HfWC in P3m1 by r2SCAN → elastic shear modulus 124 GPa, modulus of elasticity 319 GPa
SrCaSi in P4/nmm by r²SCAN+rVV10 → formation enthalpy -0.51 eV per atom
Li11AuZr4Nb4Te8O48 in P1 by r²SCANh → mean atomic volume 11.1 Å³/atom
V2O5 in P4/n by r2SCAN → Fröhlich coupling constant for electrons 2.75, Fröhlich polaron binding energy for electrons 224.6 meV, effective mass of the large electron polaron 3.799 m_e, hole Fröhlich coupling constant α 4.39, E_b of the large hole polaron 376.6 meV, hole large-polaron effective mass 15.286 m_e
Li24BeZn7P4 in P3m1 by r2SCAN → formation enthalpy -0.40 eV per atom
Ta5Te4 in I4/m by PBEsol → mean atomic volume 21.0 Å³/atom
Ti3O5 in C2/m by HSE06 → magnetic moment 0.00 μ_B/atom
Lu7HfV8O24 in Pm by r2SCAN → formation enthalpy -3.25 eV per atom
Ni2ZnSi3 in R3m by r2SCAN → mean atomic volume 13.2 Å³/atom
Hf2PtN in Cmcm, (150) surface by r2SCAN → WF 3.56 eV
Ge11Se20F4 in P-4 by r²SCAN+rVV10 → mean atomic volume 25.3 Å³/atom
K2Ba3Mg2H12 in R-3m by r2SCAN → formation enthalpy -0.43 eV per atom
Ni9Au2O13 in P2/m by r2SCAN → formation enthalpy -0.93 eV per atom
Ba2In2O5 in Ima2, element: O, temperature: 1200, vacancies: 2 by PET-MAD corrected by r²SCAN+U, by classical dynamics → base-10 logarithm of the oxygen tracer diffusivity D* (or its upper bound) at 1200 K and 2% vacancies on the O sublattice, by MD using a DFT-corrected machine-learning potential -6.10 cm²/s, log₁₀ σ_O (ionic, 1200 K, 2% of O sites vacant, value or upper limit) -0.50 log₁₀ of S/cm, activation energy of oxygen self-diffusion with 2% vacancies on the oxygen sublattice from molecular dynamics with a DFT-corrected interatomic potential 0.67 eV
Ag6Mn5AuF36 in P-1 by r²SCAN+U → largest atomic magnetic moment 2.48 μB, net magnetization 0.19 T, magnetic energy difference ΔE = E_other − E_FM (lowest-energy other order) -14 meV per magnetic atom
ordered Na1.5Li1.5CrF6 in Ia-3d by r²SCAN+U → formation enthalpy -3.13 eV per atom
Sc7ZrNiCuGe6(010) surface in P-1 by RPBE (remark: on (010), with the saddle 0.13 eV below the gas) → dissociative adsorption barrier of gas-phase N2 (RPBE) 0.00 eV
OsSbS in Fdd2 by DD-RSH-CAM with spin-orbit coupling → computed electronic band gap 1.05 eV [experimental value: OsSbS (P21/c): band gap = 1.2 eV (thermal gap, from data above 700 K, resistivity vs temperature)]
LiGeSeS in P-1 by DD-RSH-CAM with spin-orbit coupling → computed electronic band gap 2.93 eV
CsInO2(100) surface in Pna2_1 by r2SCAN → surface energy per unit area 0.68 J m⁻²
AgRhS2 in R-3m by r²SCAN+rVV10 → volumetric mass density 5.99 g cm⁻³, E_hull (compound itself excluded from the hull) -5 meV per atom, cohesive energy (E_coh) 4.24 eV per atom
Cs2PtTe3 in P2_1/m by HSE06 → computed smallest valence-to-conduction band separation at the same k-point 1.52 eV, computed energy gap including spin-orbit interaction 1.45 eV
BaB6 in Pm-3m by r²SCAN+rVV10 → magnetic moment 0.00 μ_B/atom
MgMo9Zn7Al18Ge in P1 by r2SCAN → mean atomic volume 14.8 Å³/atom